Relaxed structures from a DFT study of O on C's site at the quadruple Shockley stacking fault (4,4) on (0001) in SiC (P63mc); 4H polytype

They can include metastable forms, forms that only their symmetry keeps from distorting, and reference structures, such as a clean host or a free molecule. Many lattices were held, and may come from another functional. Learned potentials proposed many of the starting structures, and made any amorphous part.

A periodic cell with the fault and a point defect at one site (143 C, 1 O and 144 Si atoms), relaxed in r2SCAN:
288
Lattice="9.2277 -5.3276 0 0 10.6552 0 0 0 30.1986" pbc="T T T"
Si 4.615 -2.665 0.008
Si 7.691 -2.665 0.009
Si 0.002 -0.001 0.009
Si 3.077 -0.001 0.009
Si 6.153 -0.001 0.008
Si 1.54 2.663 0.009
Si 4.615 2.663 0.009
Si 7.691 2.663 0.008
Si 0.002 5.327 0.008
Si 3.078 5.327 0.008
Si 6.153 5.327 0.008
Si 1.54 7.99 0.009
C 4.616 -2.665 1.898
C 7.692 -2.665 1.898
C 0.002 -0.001 1.898
C 3.078 -0.001 1.898
C 6.154 -0.001 1.897
C 1.54 2.663 1.898
C 4.616 2.662 1.898
C 7.692 2.662 1.897
C 0.002 5.326 1.898
C 3.078 5.326 1.897
C 6.154 5.326 1.897
C 1.54 7.99 1.898
Si 6.153 -3.553 2.524
Si 1.54 -0.889 2.524
Si 4.616 -0.889 2.523
Si 7.692 -0.889 2.524
Si 0.002 1.774 2.524
Si 3.078 1.775 2.524
Si 6.154 1.774 2.524
Si 1.54 4.439 2.523
Si 4.616 4.439 2.524
Si 7.691 4.438 2.523
Si 0.002 7.102 2.524
Si 3.078 7.102 2.524
C 1.54 -0.89 4.408
C 4.617 -0.89 4.406
C 7.692 -0.889 4.407
C 0.002 1.774 4.408
C 3.078 1.774 4.408
C 6.154 1.774 4.407
C 1.54 4.439 4.406
C 4.616 4.439 4.407
C 7.691 4.437 4.406
C 0.001 7.102 4.407
C 3.078 7.102 4.407
C 6.153 7.101 4.407
Si 3.079 -1.778 5.04
Si 6.155 -1.778 5.04
Si 1.54 0.886 5.041
Si 4.617 0.886 5.04
Si 7.692 0.886 5.042
Si 6.152 3.549 5.04
Si 0.002 3.551 5.039
Si 3.078 3.551 5.039
Si 1.54 6.215 5.04
Si 4.616 6.214 5.042
Si 7.691 6.213 5.039
Si 0.001 8.877 5.039
C 3.08 -1.778 6.929
C 6.157 -1.779 6.929
C 1.54 0.886 6.932
C 4.618 0.884 6.929
C 7.692 0.886 6.934
C 6.151 3.548 6.929
C 0.003 3.553 6.928
C 3.077 3.553 6.929
C 1.54 6.217 6.929
C 4.616 6.214 6.934
C 7.69 6.212 6.928
C -0.001 8.877 6.928
Si 6.155 -3.553 7.559
Si 9.225 -3.551 7.551
Si 4.62 -0.892 7.553
Si 7.693 -0.891 7.559
Si 3.082 1.777 7.551
Si 6.152 1.774 7.559
Si 1.54 4.443 7.553
Si 4.615 4.437 7.559
Si 7.688 4.436 7.553
Si 0.003 7.103 7.559
Si 3.077 7.103 7.559
Si 1.54 9.76 7.551
C 9.219 -3.547 9.433
C 4.62 -0.892 9.435
C 7.691 -0.889 9.447
C 3.088 1.78 9.433
C 6.154 1.774 9.447
C 1.539 4.443 9.435
C 4.616 4.439 9.447
C 7.688 4.436 9.434
C 0.001 7.101 9.447
C 3.078 7.101 9.447
C 6.153 7.102 9.447
C 1.54 9.753 9.433
Si 7.689 -2.664 10.066
Si 0.01 0.003 10.051
Si 3.069 0.003 10.052
Si 6.153 -0.001 10.069
Si 1.54 2.652 10.052
Si 4.618 2.663 10.066
Si 7.692 2.662 10.069
Si 0.001 5.325 10.069
Si 3.078 5.325 10.069
Si 6.154 5.327 10.069
Si 1.54 7.988 10.066
Si 4.614 7.989 10.07
C 3.116 -0.024 11.941
C 1.54 2.707 11.941
C 9.189 5.303 11.941
C 7.695 -2.667 11.966
C 6.154 -0.001 11.964
C 4.611 2.66 11.966
C 7.69 2.661 11.964
C 0 5.327 11.964
C 3.078 5.327 11.964
C 6.152 5.326 11.964
C 1.54 7.994 11.966
C 4.616 7.988 11.964
Si 1.538 0.886 12.156
Si 3.084 -1.776 12.584
Si 6.149 -1.775 12.584
Si 4.617 0.88 12.584
Si 7.691 0.887 12.578
Si 0.006 3.555 12.584
Si 3.073 3.555 12.584
Si 6.156 3.552 12.584
Si 9.223 3.552 12.583
Si 1.539 6.21 12.584
Si 4.616 6.214 12.578
Si 7.689 6.208 12.583
C 7.72 -4.444 14.479
C 3.065 -1.752 14.48
C 6.153 -1.777 14.477
C 4.585 0.885 14.48
C 7.691 0.887 14.476
C 0.017 3.528 14.48
C 3.061 3.526 14.48
C 6.153 3.55 14.477
C 1.539 6.215 14.477
C 4.615 6.214 14.476
C 0.013 8.905 14.479
O 1.541 0.888 14.753
Si 6.161 -3.551 15.11
Si 4.618 -0.89 15.106
Si 7.693 -0.897 15.111
Si 6.145 1.777 15.11
Si 1.539 4.441 15.106
Si 4.613 4.43 15.11
Si 7.689 4.437 15.106
Si 0.007 7.108 15.11
Si 3.071 7.108 15.111
Si 9.179 -3.523 15.161
Si 3.125 1.802 15.163
Si 1.54 9.708 15.162
C 1.539 -0.888 17.022
C 4.616 -0.889 17.003
C 7.693 -0.889 17.004
C 0.002 1.774 17.022
C 3.076 1.774 17.023
C 6.151 1.773 17.004
C 1.539 4.44 17.003
C 4.613 4.438 17.004
C 7.69 4.438 17.003
C 0 7.105 17.004
C 3.078 7.105 17.004
C 6.154 7.101 17.004
Si 3.084 -1.781 17.64
Si 6.155 -1.778 17.63
Si 4.622 0.883 17.64
Si 7.691 0.887 17.63
Si 6.151 3.549 17.63
Si 9.222 3.547 17.64
Si 0.001 3.559 17.64
Si 3.077 3.559 17.64
Si 1.539 6.217 17.63
Si 4.615 6.215 17.63
Si 7.684 6.21 17.64
Si 1.539 0.887 17.655
C 3.078 -1.776 19.521
C 6.154 -1.777 19.516
C 1.539 0.887 19.531
C 4.615 0.886 19.522
C 7.691 0.887 19.517
C 0.002 3.552 19.521
C 3.076 3.552 19.521
C 6.152 3.551 19.516
C 1.539 6.216 19.516
C 4.615 6.215 19.517
C 7.69 6.214 19.521
C 0 8.879 19.521
Si 4.617 -2.665 20.147
Si 7.69 -2.664 20.147
Si 6.154 -0.002 20.147
Si 4.615 2.663 20.147
Si 7.689 2.663 20.147
Si 0.001 5.329 20.147
Si 3.077 5.329 20.147
Si 6.151 5.326 20.148
Si 1.539 7.99 20.147
Si 3.079 -0.002 20.153
Si 1.539 2.666 20.153
Si 9.226 5.326 20.153
C 4.615 -2.665 22.032
C 7.691 -2.664 22.032
C 0 -0.001 22.035
C 3.077 -0.001 22.035
C 6.153 -0.001 22.032
C 1.539 2.664 22.035
C 4.615 2.663 22.031
C 7.69 2.663 22.032
C 0.001 5.328 22.032
C 3.077 5.328 22.032
C 6.152 5.327 22.032
C 1.539 7.991 22.032
Si 6.153 -3.553 22.659
Si 1.539 -0.889 22.661
Si 4.616 -0.889 22.66
Si 7.691 -0.888 22.659
Si 0.001 1.775 22.661
Si 3.077 1.776 22.661
Si 6.153 1.775 22.659
Si 1.539 4.44 22.66
Si 4.614 4.439 22.659
Si 7.69 4.439 22.66
Si 0.001 7.103 22.659
Si 3.077 7.103 22.659
C 6.153 -3.552 24.543
C 1.539 -0.889 24.544
C 4.615 -0.889 24.544
C 7.691 -0.889 24.543
C 0.001 1.776 24.544
C 3.077 1.775 24.544
C 6.153 1.775 24.543
C 1.539 4.44 24.544
C 4.615 4.439 24.543
C 7.69 4.439 24.544
C 0.001 7.103 24.543
C 3.077 7.103 24.543
Si 7.691 -4.44 25.176
Si 3.077 -1.776 25.176
Si 6.153 -1.777 25.176
Si 1.539 0.887 25.176
Si 4.615 0.887 25.176
Si 7.691 0.887 25.175
Si 0.001 3.552 25.176
Si 3.077 3.551 25.176
Si 6.153 3.551 25.176
Si 1.539 6.215 25.176
Si 4.615 6.215 25.175
Si 0.001 8.879 25.176
C 7.691 -4.44 27.065
C 3.077 -1.776 27.065
C 6.153 -1.777 27.065
C 1.539 0.887 27.065
C 4.615 0.887 27.065
C 7.691 0.887 27.065
C 0.001 3.551 27.065
C 3.077 3.551 27.065
C 6.153 3.551 27.065
C 1.539 6.215 27.065
C 4.615 6.215 27.065
C 0.001 8.879 27.065
Si 6.153 -3.552 27.691
Si 1.539 -0.889 27.691
Si 4.615 -0.889 27.691
Si 7.691 -0.889 27.691
Si 0.001 1.775 27.691
Si 3.077 1.775 27.691
Si 6.153 1.775 27.691
Si 1.539 4.439 27.691
Si 4.615 4.439 27.691
Si 7.691 4.439 27.691
Si 0.001 7.103 27.691
Si 3.077 7.103 27.691
C 6.154 -3.553 29.574
C 1.54 -0.889 29.574
C 4.615 -0.889 29.574
C 7.691 -0.889 29.574
C 0.002 1.775 29.574
C 3.077 1.775 29.574
C 6.153 1.775 29.574
C 1.54 4.439 29.574
C 4.615 4.439 29.574
C 7.691 4.439 29.574
C 0.002 7.103 29.574
C 3.077 7.102 29.574

A periodic cell with the fault and a point defect at one site (143 C, 1 O and 144 Si atoms), relaxed in r2SCAN:
288
Lattice="9.2277 -5.3276 0 0 10.6552 0 0 0 30.1986" pbc="T T T"
Si 4.614 -2.661 0.004
Si 7.69 -2.661 0.003
Si 0 0.003 0.004
Si 3.076 0.003 0.004
Si 6.152 0.003 0.003
Si 1.538 2.667 0.003
Si 4.614 2.667 0.003
Si 7.69 2.667 0.004
Si 0 5.33 0.003
Si 3.076 5.33 0.003
Si 6.152 5.331 0.003
Si 1.538 7.995 0.003
C 4.615 -2.663 1.898
C 7.69 -2.663 1.897
C 0.001 0.001 1.898
C 3.076 0.001 1.897
C 6.152 0.001 1.897
C 1.539 2.664 1.897
C 4.614 2.665 1.897
C 7.69 2.665 1.898
C 0 5.328 1.897
C 3.077 5.328 1.897
C 6.152 5.329 1.897
C 1.538 7.992 1.897
Si 6.152 -3.551 2.521
Si 1.538 -0.888 2.521
Si 4.614 -0.887 2.521
Si 7.69 -0.888 2.521
Si 0.001 1.776 2.521
Si 3.076 1.776 2.521
Si 6.152 1.776 2.521
Si 1.539 4.44 2.521
Si 4.614 4.44 2.521
Si 7.69 4.44 2.521
Si 0 7.104 2.521
Si 3.077 7.104 2.521
C 6.153 -3.553 4.409
C 1.539 -0.889 4.409
C 4.615 -0.889 4.409
C 7.69 -0.889 4.409
C 0.001 1.775 4.409
C 3.077 1.774 4.409
C 6.153 1.774 4.409
C 1.539 4.438 4.409
C 4.615 4.438 4.409
C 7.69 4.438 4.409
C 0.001 7.102 4.409
C 3.077 7.102 4.409
Si 6.152 -1.778 5.04
Si 1.539 0.886 5.04
Si 4.615 0.886 5.04
Si 7.69 0.886 5.04
Si 0.001 3.55 5.04
Si 3.077 3.55 5.04
Si 6.153 3.55 5.04
Si 1.539 6.213 5.04
Si 4.615 6.214 5.04
Si 7.691 6.214 5.04
Si 0.001 8.877 5.039
Si 3.077 8.877 5.039
C 6.153 -1.78 6.934
C 1.539 0.884 6.934
C 4.614 0.884 6.934
C 7.69 0.884 6.934
C 0.001 3.548 6.934
C 3.077 3.548 6.934
C 6.153 3.548 6.934
C 1.539 6.212 6.934
C 4.615 6.212 6.934
C 7.691 6.212 6.933
C 0.001 8.875 6.933
C 3.077 8.875 6.934
Si 4.615 -0.892 7.557
Si 7.69 -0.892 7.558
Si 0.001 1.772 7.558
Si 3.077 1.772 7.558
Si 6.152 1.772 7.557
Si 1.539 4.436 7.558
Si 4.615 4.436 7.558
Si 7.691 4.436 7.557
Si 0.001 7.099 7.558
Si 3.077 7.099 7.557
Si 6.153 7.099 7.557
Si 1.539 9.763 7.557
C 4.615 -0.894 9.445
C 7.69 -0.894 9.447
C 0.001 1.77 9.446
C 3.077 1.77 9.446
C 6.152 1.77 9.446
C 1.539 4.433 9.446
C 4.615 4.434 9.447
C 7.691 4.433 9.445
C 0.001 7.097 9.446
C 3.077 7.097 9.446
C 6.153 7.097 9.446
C 1.539 9.761 9.446
Si 7.691 -2.67 10.072
Si 3.077 -0.007 10.071
Si 6.152 -0.006 10.072
Si 1.539 2.657 10.072
Si 4.615 2.657 10.073
Si 7.69 2.657 10.071
Si 0.001 5.32 10.073
Si 3.077 5.32 10.073
Si 6.154 5.321 10.072
Si 1.539 7.984 10.071
Si 4.615 7.985 10.071
Si 0.001 10.649 10.071
C 7.691 -2.672 11.962
C 3.077 -0.009 11.96
C 6.151 -0.008 11.961
C 1.539 2.655 11.962
C 4.614 2.655 11.962
C 7.69 2.655 11.959
C 0 5.318 11.962
C 3.077 5.318 11.962
C 6.155 5.319 11.961
C 1.539 7.982 11.96
C 4.615 7.983 11.959
C 0.001 10.646 11.961
Si 6.152 -1.785 12.586
Si 1.539 0.878 12.582
Si 4.613 0.88 12.588
Si 7.689 0.879 12.585
Si 0.001 3.542 12.589
Si 3.077 3.542 12.589
Si 6.153 3.543 12.586
Si 1.539 6.205 12.587
Si 4.616 6.207 12.585
Si 7.692 6.207 12.588
Si 0 8.869 12.584
Si 3.078 8.869 12.584
C 6.152 -1.786 14.473
C 1.539 0.873 14.473
C 4.611 0.878 14.48
C 7.688 0.877 14.47
C 0.001 3.538 14.481
C 3.076 3.538 14.481
C 6.153 3.541 14.473
C 9.227 3.539 14.471
C 1.539 6.203 14.474
C 4.617 6.205 14.47
C 7.694 6.206 14.48
C 3.078 8.866 14.471
Si 4.615 -0.9 15.106
Si 7.688 -0.897 15.106
Si 0.006 1.761 15.109
Si 3.071 1.762 15.109
Si 6.152 1.766 15.106
Si 9.225 1.761 15.102
Si 1.538 4.43 15.111
Si 4.616 4.431 15.106
Si 7.689 4.427 15.106
Si 3.079 7.089 15.102
Si 6.153 7.093 15.106
Si 1.538 9.748 15.094
C 4.615 -0.9 16.998
C 7.69 -0.898 16.994
C 0.016 1.753 17.025
C 3.06 1.753 17.025
C 6.149 1.765 16.998
C 9.223 1.761 16.992
C 1.538 4.428 17.003
C 4.614 4.43 16.994
C 7.69 4.427 16.998
C 3.081 7.088 16.991
C 6.156 7.093 16.998
C 1.538 9.741 16.991
Si 6.158 -1.786 17.627
Si 9.224 -1.782 17.626
Si 1.538 0.842 17.568
Si 4.616 0.877 17.623
Si 7.688 0.877 17.631
Si 3.08 3.544 17.626
Si 6.146 3.541 17.627
Si 9.222 3.528 17.617
Si 1.538 6.213 17.624
Si 4.616 6.205 17.631
Si 7.688 6.203 17.622
Si 3.082 8.855 17.617
O 1.539 0.614 19.404
C 7.722 -4.441 19.504
C 6.151 -1.775 19.509
C 9.177 -1.758 19.486
C 4.583 0.888 19.504
C 7.68 0.895 19.513
C 3.126 3.569 19.487
C 6.154 3.553 19.509
C 1.539 6.233 19.496
C 4.624 6.223 19.513
C 0 8.867 19.502
C 3.076 8.866 19.502
Si 4.624 -2.666 20.141
Si 7.687 -2.662 20.135
Si 3.126 -0.06 20.144
Si 6.147 -0.002 20.143
Si 4.617 2.666 20.135
Si 7.681 2.662 20.141
Si 6.156 5.325 20.142
Si 9.181 5.269 20.143
Si 1.538 7.983 20.134
Si 0.02 5.333 20.157
Si 3.058 5.333 20.157
Si 1.537 3.173 20.32
C 4.615 -2.653 22.022
C 7.695 -2.657 22.021
C 0.021 0.013 21.994
C 3.057 0.013 21.995
C 6.147 0.009 22.021
C 9.209 0.02 22.039
C 4.611 2.67 22.02
C 7.689 2.675 22.022
C 3.095 5.348 22.039
C 6.158 5.337 22.021
C 1.538 7.996 22.022
C 1.539 2.662 22.084
Si 4.614 -0.88 22.635
Si 7.69 4.448 22.636
Si 1.538 4.467 22.629
Si 6.152 -3.544 22.65
Si 1.539 -0.885 22.65
Si 7.686 -0.874 22.655
Si 0.004 1.781 22.655
Si 3.073 1.781 22.655
Si 6.154 1.784 22.65
Si 9.22 1.784 22.659
Si 4.618 4.453 22.655
Si 3.084 7.112 22.659
C 6.151 -3.544 24.535
C 9.225 -3.545 24.537
C 1.538 -0.878 24.531
C 4.608 -0.876 24.526
C 7.687 -0.882 24.538
C 3.079 1.783 24.537
C 6.153 1.784 24.535
C 4.617 4.446 24.538
C 1.538 4.459 24.539
C 7.696 4.452 24.527
C 0.001 7.116 24.542
C 3.075 7.116 24.541
Si 7.689 -4.429 25.167
Si 3.075 -1.767 25.167
Si 6.15 -1.768 25.164
Si 1.538 0.898 25.161
Si 4.615 0.899 25.167
Si 7.692 0.895 25.165
Si 0.003 3.564 25.164
Si 3.073 3.564 25.164
Si 6.154 3.56 25.164
Si 1.538 6.226 25.173
Si 4.612 6.223 25.165
Si 0.002 8.888 25.167
C 7.689 -4.434 27.06
C 3.076 -1.767 27.06
C 6.149 -1.769 27.058
C 1.538 0.894 27.057
C 4.615 0.894 27.06
C 7.691 0.894 27.059
C 0 3.558 27.059
C 3.076 3.558 27.059
C 6.155 3.558 27.058
C 1.538 6.225 27.065
C 4.613 6.222 27.059
C 0 8.888 27.06
Si 6.151 -3.546 27.683
Si 1.538 -0.88 27.684
Si 4.614 -0.881 27.685
Si 7.69 -0.883 27.682
Si 0 1.782 27.682
Si 3.076 1.782 27.682
Si 6.153 1.781 27.683
Si 1.538 4.446 27.683
Si 4.614 4.445 27.682
Si 7.69 4.446 27.685
Si 0 7.11 27.685
Si 3.076 7.111 27.685
C 6.152 -3.548 29.571
C 1.538 -0.884 29.571
C 4.614 -0.884 29.572
C 7.69 -0.885 29.57
C 0.001 1.779 29.57
C 3.076 1.779 29.571
C 6.152 1.779 29.571
C 1.538 4.443 29.572
C 4.615 4.443 29.57
C 7.69 4.443 29.572
C 0 7.108 29.572
C 3.077 7.107 29.572

A periodic cell with the fault and a point defect at one site (143 C, 1 O and 144 Si atoms), relaxed in r2SCAN:
288
Lattice="9.2277 -5.3276 0 0 10.6552 0 0 0 30.1986" pbc="T T T"
Si 7.685 -2.668 0.006
Si 3.07 -0.004 0.007
Si 6.146 -0.005 0.007
Si 9.222 -0.004 0.006
Si 1.533 2.659 0.007
Si 4.608 2.659 0.007
Si 7.685 2.659 0.006
Si 3.07 5.323 0.007
Si 6.147 5.323 0.006
Si 9.222 5.323 0.006
Si 1.533 7.987 0.006
Si 4.608 7.987 0.006
C 7.687 -2.667 1.9
C 3.073 -0.003 1.901
C 6.149 -0.003 1.901
C 9.224 -0.003 1.9
C 1.535 2.661 1.9
C 4.611 2.661 1.901
C 7.687 2.661 1.9
C 3.073 5.325 1.901
C 6.149 5.325 1.9
C 9.225 5.325 1.9
C 1.535 7.988 1.9
C 4.611 7.988 1.9
Si 9.225 -3.555 2.524
Si 4.611 -0.891 2.524
Si 7.687 -0.891 2.524
Si 3.073 1.773 2.524
Si 6.149 1.773 2.524
Si 9.225 1.773 2.524
Si 1.535 4.437 2.524
Si 4.611 4.437 2.524
Si 7.687 4.437 2.524
Si 3.073 7.101 2.524
Si 6.149 7.101 2.524
Si 1.535 9.764 2.524
C 4.613 -0.89 4.412
C 7.689 -0.89 4.412
C -0.001 1.774 4.412
C 3.075 1.774 4.412
C 6.151 1.774 4.412
C 1.537 4.438 4.412
C 4.613 4.438 4.412
C 7.689 4.438 4.412
C -0.001 7.102 4.412
C 3.075 7.102 4.412
C 6.151 7.102 4.412
C 1.537 9.765 4.412
Si 6.152 -1.778 5.043
Si 1.538 0.886 5.043
Si 4.614 0.887 5.043
Si 7.69 0.886 5.043
Si 0 3.55 5.043
Si 3.076 3.55 5.043
Si 6.152 3.55 5.043
Si 1.538 6.214 5.042
Si 4.614 6.214 5.043
Si 7.689 6.214 5.043
Si 0 8.878 5.043
Si 3.076 8.878 5.043
C 7.691 -4.44 6.937
C 3.078 -1.776 6.936
C 6.154 -1.776 6.937
C 1.54 0.888 6.937
C 4.616 0.888 6.937
C 7.692 0.887 6.937
C 0.002 3.551 6.936
C 3.078 3.551 6.937
C 6.154 3.551 6.937
C 1.54 6.215 6.936
C 4.616 6.215 6.937
C 0.002 8.879 6.937
Si 6.154 -3.552 7.561
Si 1.54 -0.888 7.561
Si 4.616 -0.888 7.56
Si 7.692 -0.888 7.56
Si 0.002 1.775 7.561
Si 3.078 1.776 7.56
Si 6.154 1.776 7.56
Si 1.54 4.439 7.56
Si 4.616 4.44 7.56
Si 7.692 4.439 7.561
Si 0.002 7.103 7.561
Si 3.078 7.104 7.56
C 6.156 -3.551 9.45
C 1.542 -0.887 9.449
C 4.618 -0.887 9.448
C 7.694 -0.888 9.449
C 0.004 1.777 9.449
C 3.08 1.777 9.449
C 6.157 1.777 9.449
C 1.542 4.44 9.448
C 4.619 4.441 9.449
C 7.694 4.441 9.45
C 0.004 7.104 9.45
C 3.08 7.105 9.449
Si 4.618 -2.662 10.075
Si 7.694 -2.663 10.076
Si 0.004 0.001 10.076
Si 3.08 0.001 10.074
Si 6.156 0.001 10.074
Si 1.542 2.665 10.074
Si 4.619 2.665 10.074
Si 7.695 2.665 10.076
Si 0.005 5.328 10.075
Si 3.08 5.329 10.074
Si 6.157 5.329 10.076
Si 1.542 7.993 10.076
C 4.618 -2.66 11.965
C 7.696 -2.662 11.965
C 0.006 0.002 11.966
C 3.082 0.002 11.963
C 6.158 0.002 11.962
C 1.544 2.666 11.963
C 4.621 2.666 11.963
C 7.697 2.666 11.965
C 0.007 5.328 11.965
C 3.082 5.33 11.962
C 6.159 5.331 11.966
C 1.544 7.994 11.965
Si 7.697 -4.437 12.592
Si 3.08 -1.773 12.591
Si 6.158 -1.773 12.589
Si 1.545 0.891 12.586
Si 4.622 0.89 12.586
Si 7.697 0.889 12.588
Si 0.006 3.552 12.591
Si 3.083 3.555 12.586
Si 6.159 3.555 12.59
Si 1.544 6.217 12.589
Si 4.619 6.219 12.588
Si 0.007 8.882 12.592
C 7.7 -4.436 14.484
C 3.081 -1.77 14.483
C 6.159 -1.773 14.476
C 1.55 0.893 14.477
C 4.625 0.891 14.474
C 7.699 0.889 14.473
C 0.008 3.551 14.483
C 3.085 3.558 14.474
C 6.161 3.556 14.477
C 1.546 6.218 14.476
C 4.62 6.221 14.473
C 0.01 8.884 14.484
Si 6.157 -3.548 15.109
Si 1.546 -0.878 15.112
Si 4.623 -0.885 15.109
Si 7.697 -0.886 15.109
Si 0.014 1.776 15.112
Si 3.092 1.784 15.096
Si 6.164 1.778 15.106
Si 1.546 4.444 15.109
Si 4.623 4.447 15.106
Si 7.697 4.442 15.114
Si 0.007 7.104 15.109
Si 3.083 7.106 15.11
C 6.158 -3.549 16.997
C 1.548 -0.864 17.028
C 4.623 -0.885 17.001
C 7.699 -0.888 17.001
C 0.027 1.771 17.028
C 3.098 1.787 16.994
C 6.166 1.777 16.995
C 1.546 4.444 17.001
C 4.623 4.449 16.995
C 7.698 4.443 17.006
C 0.007 7.106 16.997
C 3.081 7.11 17.001
Si 7.692 -4.435 17.629
Si 3.085 -1.774 17.626
Si 6.162 -1.778 17.631
Si 1.576 0.909 17.571
Si 4.636 0.891 17.62
Si 7.698 0.889 17.634
Si 0.007 3.557 17.626
Si 3.091 3.567 17.62
Si 6.152 3.551 17.627
Si 1.542 6.224 17.631
Si 4.62 6.221 17.634
Si 0.006 8.877 17.629
O 1.773 1.022 19.406
C 7.647 -4.407 19.489
C 3.059 -1.751 19.508
C 6.148 -1.777 19.513
C 4.622 0.892 19.505
C 7.687 0.873 19.516
C 0.014 3.523 19.508
C 6.133 3.54 19.498
C 3.085 3.555 19.505
C 1.536 6.211 19.513
C 4.601 6.219 19.516
C 0.009 8.825 19.489
Si 4.611 -2.662 20.146
Si 7.684 -2.665 20.137
Si 3.148 -0.015 20.145
Si 6.157 -0.01 20.144
Si 1.562 2.732 20.145
Si 4.618 2.665 20.139
Si 0.002 5.323 20.146
Si 3.071 5.336 20.144
Si 1.535 7.985 20.137
Si 7.674 2.678 20.161
Si 6.157 5.305 20.161
Si 8.773 5.064 20.33
C 7.683 -2.673 22.023
C 3.051 0.008 21.997
C 6.14 -0.009 22.025
C 9.22 -0.012 22.024
C 1.534 2.637 21.997
C 7.679 2.633 22.043
C 4.608 2.659 22.026
C 3.063 5.32 22.025
C 6.121 5.332 22.043
C 1.528 7.989 22.023
C 4.601 7.989 22.025
C 0.001 -0.001 22.089
Si 4.604 -0.894 22.639
Si 1.528 4.433 22.639
Si 7.663 4.423 22.63
Si 9.222 -3.56 22.658
Si 7.68 -0.893 22.653
Si 3.071 1.772 22.653
Si 6.146 1.762 22.662
Si 9.215 1.763 22.658
Si 4.6 4.44 22.662
Si 3.067 7.096 22.653
Si 6.135 7.097 22.658
Si 1.529 9.764 22.658
C 9.218 -3.555 24.54
C 4.597 -0.892 24.529
C 7.679 -0.894 24.538
C 3.064 1.768 24.534
C 6.138 1.768 24.545
C 9.221 1.768 24.541
C 1.527 4.426 24.53
C 4.601 4.43 24.545
C 7.67 4.427 24.542
C 3.067 7.095 24.538
C 6.142 7.1 24.541
C 1.531 9.758 24.539
Si 6.141 -1.781 25.167
Si 9.215 -1.783 25.17
Si 1.526 0.88 25.165
Si 4.603 0.882 25.17
Si 7.68 0.883 25.168
Si 3.066 3.543 25.171
Si 6.14 3.544 25.176
Si 9.213 3.545 25.167
Si 1.529 6.207 25.167
Si 4.605 6.208 25.168
Si 7.678 6.204 25.167
Si 3.064 8.87 25.17
C 6.142 -1.78 27.061
C 9.219 -1.781 27.063
C 1.529 0.882 27.06
C 4.603 0.881 27.063
C 7.681 0.882 27.062
C 3.065 3.544 27.063
C 6.141 3.544 27.069
C 9.22 3.546 27.062
C 1.531 6.207 27.061
C 4.606 6.209 27.062
C 7.682 6.21 27.062
C 3.068 8.873 27.063
Si 9.219 -3.558 27.685
Si 4.605 -0.894 27.688
Si 7.681 -0.893 27.686
Si 3.066 1.769 27.687
Si 6.143 1.77 27.688
Si 9.22 1.77 27.685
Si 1.529 4.433 27.688
Si 4.605 4.433 27.688
Si 7.681 4.434 27.686
Si 3.068 7.097 27.686
Si 6.144 7.098 27.685
Si 1.529 9.761 27.685
C 9.222 -3.556 29.574
C 4.608 -0.892 29.575
C 7.684 -0.893 29.574
C 3.07 1.771 29.575
C 6.146 1.77 29.575
C 9.222 1.771 29.573
C 1.532 4.435 29.575
C 4.607 4.435 29.575
C 7.684 4.435 29.575
C 3.07 7.099 29.574
C 6.146 7.099 29.573
C 1.533 9.763 29.574
